Computed values

Compound, Space group, Case, Theory, Remark, Result
lead zirconate titanate 50/50 (Pb2ZrTiO6), P4/mmm, -, PBEsol, -, hole mass (harmonic mean over directions) 0.427 m_e
Ga2InN3, R3, uniaxial [0001] strain of +1.6%, PBEsol, -, "hole mass (harmonic mean over directions) 0.258 m_e; energy relative to the unstrained cell 2.686 meV/atom; uniaxial stress, positive in tension 4.381 GPa"
Si2O3H2, R-3, -, rev-vdW-DF2, doubtful, hole mass (harmonic mean over directions) 6.612 m_e
NaLiSe, F-43m, "-2.25% biaxial strain in the (001) plane, other dimensions held", PBE, -, "hole mass (harmonic mean over directions) 0.699 m_e; energy relative to the unstrained cell 5.312 meV/atom; mean in-plane stress, positive in tension -1.672 GPa"
cubic perovskite lead metastannate, -, using the CaSnO3 cell parameters, PBEsol, doubtful, hole mass (harmonic mean over directions) 1.359 m_e
CaSrHfSnO6, Pmmm, -, PBE, doubtful, hole mass (harmonic mean over directions) 1.224 m_e
BaSrZr2O6, Imm2, at a pressure of 8 GPa, LDA, doubtful, hole mass (harmonic mean over directions) 2.485 m_e
MgCdZn2Si2O8, C2, "-1.5% (010) biaxial strain, out-of-plane dimension fixed", r²SCAN, doubtful, hole mass (harmonic mean over directions) 2.615 m_e